First-principles data

We ran DFT (PBEsol) on BFN (Ba$_2$FeNbO$_6$) [P4/mmm] (no spin) and found that its volume is 12.6 A^3/atom.